Calculated properties

Crystal  Space group  Method  Result  lab value
Ca2HfO6Ti  P21/c  DFT-r2SCAN  ρ 5.61 g/cm3; formation energy ΔE_cp relative to the most competing phases 12 meV atom⁻¹; crystal binding energy relative to isolated atoms 6.76 eV/atom  -
BNbNi  F-43m  DFT-PBE  ρ 7.35 g/cm3; formation energy ΔE_cp relative to the most competing phases 368 meV atom⁻¹; crystal binding energy relative to isolated atoms 6.22 eV/atom; density of states at the Fermi level 0.39 per eV per atom  -
Rb3Na2Y5O10  P-1  DFT-r2SCAN  ρ 4.63 g/cm3; crystal binding energy relative to isolated atoms 5.61 eV/atom  -
Cs4PdSn4  P42/n  DFT-r2SCAN  ρ 4.66 g/cm3; formation energy ΔE_cp relative to the most competing phases 39 meV atom⁻¹; crystal binding energy relative to isolated atoms 2.60 eV/atom  -
GaIn3S4  P21/m  DFT-r2SCAN  ρ 4.65 g/cm3; formation energy ΔE_cp relative to the most competing phases 28 meV atom⁻¹; crystal binding energy relative to isolated atoms 3.43 eV/atom  -
Ge2HfO6  P-31m  DFT-r2SCAN  ρ 7.50 g/cm3; formation energy ΔE_cp relative to the most competing phases 28 meV atom⁻¹; crystal binding energy relative to isolated atoms 5.93 eV/atom  -
I4TlY  P-62m  DFT-r2SCAN  ρ 5.11 g/cm3; formation energy ΔE_cp relative to the most competing phases 4 meV atom⁻¹; crystal binding energy relative to isolated atoms 3.22 eV/atom  -
SeTeTi  P21/m  r2SCAN+D4  ρ 5.50 g/cm3; formation energy ΔE_cp relative to the most competing phases 11 meV atom⁻¹; density of states at the Fermi level 0.25 per eV per atom  SeTeTi (CdI2 type, P-3m1): density 5.79 g/cm³ (X-ray diffraction)